DFT results

SG4 gives a (010)-oriented surface of Rb$_2$Au$_2$SeTe (space group Amm2, No. 38) (3.5 Å thick) (remark: doubtful: the cells may differ in a second way, such as a distortion that only some of them made, so their differences needn't come from the stated change) an ionization energy of 3.9 eV.
HSE06 gives a thin (11$\bar{2}$0)-oriented layer of MgCuAs (ca. 8 Å thick, in the ordered crystal's own setting, outermost Mg sites occupied by Hg) an ionization energy of 5.0 eV.
HSE06 gives a (100)-oriented surface of CsThS$_2$F (space group P2$_1$/m, No. 11) (7.9 Å thick) an ionization energy of 5.8 eV.
r2SCAN predicts that a (11$\bar{2}$0)-oriented surface of CdZn$_4$Se$_4$Te (space group R3m, No. 160) (4.1 Å thick) has an ionization energy of 6.0 eV.
HISS gives a (100)-oriented surface of PuOF (space group P4/nmm, No. 129) (5.9 Å thick) an ionization energy of 3.6 eV.
r2SCAN predicts that a (010)-oriented surface of MgZn$_3$SSe$_3$ (space group Cm, No. 8) (8.0 Å thick) has an ionization energy of 6.3 eV.
PBEsol predicts that a (110)-oriented surface of Ag$_2$PdSnF$_8$ (space group P$\bar{1}$, No. 2) (7.5 Å thick) has an ionization energy of 6.7 eV.
HSE06 gives a free-standing 2D crystal of YGaI$_4$ (space group C2/m, No. 12) (1 ML) an ionization energy of 5.8 eV.
mTASK gives a (010)-oriented surface of RbBr$_2$Cl (space group Cm, No. 8) (10.2 Å thick) an ionization energy of 6.7 eV.
HLE16 gives a sheet of alpha-MgCl2 (space group R-3m) (1 layer) an ionization energy of 10.2 eV.
r²SCAN+D4 gives a free-standing 2D crystal of Bi$_2$S$_2$Se (space group R$\bar{3}$m, No. 166) (2-layer slab) an ionization energy of 6.4 eV.
HISS+SOC predicts that a (010)-oriented surface of BaMgSi (space group Pnma, No. 62) (9.5 Å thick) has an ionization energy of 3.0 eV.
PBEsol gives a (100)-oriented surface of KLiZnTe$_2$ (space group I$\bar{4}$m2, No. 119) (8.7 Å thick) an ionization energy of 4.5 eV.
HSEsol predicts that a (010)-oriented surface of In$_2$GaAlSe$_6$ (space group C2/c, No. 15) (8.2 Å thick) has an ionization energy of 6.3 eV.
LDA predicts that a (100)-oriented surface of MgZn$_2$Se$_3$ (space group I$\bar{4}$m2, No. 119) (10.1 Å thick) has an ionization energy of 6.0 eV.
HSEsol gives a (11$\bar{2}$0)-oriented surface of RbScHgBr$_6$ (space group P312, No. 149) (3.5 Å thick) an ionization energy of 7.6 eV.